Computed values

With N12, we obtain for the (0 0 1) surface plane of NdP5 in P21/m, #11 (10.4 Å slab) (remark: doubtful: it includes the strain energy of another functional's geometry) a surface energy of 0.77 J/m².
With BEEF-vdW, we obtain for the (1 1 0) surface plane of Rh3Cu7 in C2/m, #12 (3.5 Å slab) (remark: doubtful: it includes the strain energy of another functional's geometry) a surface energy of 1.72 J/m².
Calculations on the (10-10) surface plane of Sc3RuPt2 in P-3m1, #164 (7.9 Å slab) with HSE06 (remark: doubtful: it includes the strain energy of another functional's geometry) yield a surface energy of 1.74 J/m².
Calculations on the (11-20) surface plane of Nb3V4Sn2 in P-3m1, #164 (6.7 Å slab) with r²SCAN yield a surface energy of 2.06 J/m².